{"formula": "Ti2W5", "sg": "C2/m", "case": "-1.6% uniaxial strain along [010]", "xc": "PET-OMat-S (machine-learned potential)", "elastic strain energy [meV/atom]": 3.168, "longitudinal stress in uniaxial tension (+) or compression (−) [GPa]": -3.955}
{"formula": "MgRu2CoC", "sg": "P4/mmm", "xc": "DFT-LDA", "average DOS within approximately ±0.2 eV of the Fermi level [states/eV per atom]": 1.008}
{"formula": "C₄H₁₀N₂S₄", "sg": "No. 14", "xc": "r2SCAN+D3(BJ)", "volume [A^3/atom]": 12}
{"formula": "Ni₃YSi₂", "sg": "No. 191", "xc": "PET-OMat-S (machine-learned potential)", "lowest zone-center optical phonon frequency (negative if imaginary) [1/cm]": 57.91}
{"formula": "rhombohedral aluminum carbide", "case": "+2.4% shear strain between [1-100] and [11-20]", "xc": "mBJ", "remark": "doubtful", "electron effective mass m* [m₀]": 0.36}
{"formula": "CrNa₃H₆", "sg": "No. 12", "case": "-1.5% biaxial strain in the (001) plane", "xc": "DFT (PBEsol)", "strong-absorption onset (α = 10 μm⁻¹) [eV]": 3.292, "589 nm reflectivity [%]": 12.60, "refractive index at a wavelength of 589 nm": 2.100, "absorption index k at 589 nm": 0.000, "refractive index at a wavelength of 193 nm": 1.745, "absorption index k at 193 nm": 1.383}
{"formula": "Al₄HgAs₄Se", "sg": "No. 160", "case": "on the lattice of HgGa4As4Se", "xc": "DFT (PBEsol)", "calculated band gap [eV]": 1.0}
{"formula": "tungsten ditelluride", "sg": "No. 187", "case": "-0.5% biaxial strain in the (0001) plane", "xc": "rev-vdW-DF2", "electron effective mass m* [m₀]": 0.45}
{"formula": "Ba₄PBiS", "sg": "No. 107", "xc": "DFT (r2SCAN)", "formation energy [eV per atom]": -1.3}
{"formula": "Al₂InB₂Sb₄P", "sg": "No. 44", "case": "on the lattice of InAl2B2Sb4As", "xc": "DFT (r2SCAN)", "hole eff. mass (directional harmonic avg.) [m₀]": 0.167}
{"formula": "NiMn2S4", "sg": "C2/m", "xc": "DFT (PBEsol)", "remark": "not the ground state", "formation energy [eV per atom]": -0.6}
{"formula": "FeCu₅", "sg": "No. 65", "xc": "DFT (r2SCAN)", "remark": "doubtful: two programs disagree under PBEsol", "density [g/cc]": 8.861, "unit cell dimension a [Å]": 3.601, "b [Å]": 10.98, "average nearest-neighbor distance at the 12-coordinate Cu site [Å]": 2.545}